DFT results

Compound & Functional & Elastic stiffness constant C33 [GPa] & Elastic stiffness constant C44 [GPa] & Polycrystalline Poisson's ratio ν (Hill average) & Longitudinal wave velocity of the polycrystalline aggregate [km s⁻¹] & Speed of sound (shear waves, polycrystal) [km s⁻¹] & Debye temperature from elastic constants [K] \\
\hline
Z-phase CrTaN & HISS & 569.7 & 166.8 & 0.233 & 7.162 & 4.228 & 631.0 \\